Calculated properties

PdAuAgIn (I-4m2), (100) facet, 8.3 Å film; r2SCAN meta-GGA; mean nearest-neighbour (NN) spacing: 2.806 angstrom; height difference between the highest and lowest nuclei in the film: 6.652 angstrom; minimum atomic pair distance r_min: 2.768 angstrom